DFT (r2SCAN) run on β-Ga2O3, scandium replacing gallium (Sc(Ga)), octahedral Ga site, neutral charge state finished: smallest eigenvalue of the on-site force-constant matrix of Sc = 14.5 eV/Å², on-site force constant of Sc along the intermediate principal axis = 19.7 eV/Å², on-site force constant of Sc along the stiffest direction = 21.3 eV/Å²